Computed values

Task: estimate the HSE06 ΔSCF on r²SCAN geometries result for an O atom (neighbours Ga at 1.93 Å (which has 5 O), Ga at 1.99 Å (5 O), In at 2.26 Å (6 O), In at 2.27 Å (6 O); 1.67 Å from the defect) at an O vacancy (charge +2; the missing O was bonded to 3 Ga; nearest metals Ga at 1.6 Å, Ga at 2.1 Å, Ga at 2.7 Å, Ga at 2.7 Å and In at 3.2 Å) in melt-quenched amorphous InGaZnO4 (quench rate 3 K/ps) (remark: not checked against measurements; a learned potential made the glass; includes a lasting rearrangement of the glass; without the cell's charged background, about 0.2 eV higher per unit of positive charge).
Answer: O 1s binding energy relative to the average for oxygen in the defect-free film 0.04 eV